Calculated properties

- InGaZnO$_{4}$ quenched into the amorphous state at 3 K ps⁻¹, Zn atom (bonded to 4 O at 1.97 to 1.99 Å), pristine, quenched model 2: LAK on r2SCAN geometries (remark: such values missed their lab check; a learned potential made the glass) electric quadrupole interaction constant C_Q(⁶⁷Zn) -6.4 MHz
- O-substituted wurtzite Al$_{0.75}$Sc$_{0.25}$N (anion-site fraction 12.5%) with compensating cation vacancies (cation-site fraction 4.17%), 0 GPa, Al$_{34}$Sc$_{12}$N$_{42}$O$_{6}$ quasirandom supercell, single configuration: DFT (PBEsol) open-circuit LA velocity along c, v$_{L}$^D 8.79 km s⁻¹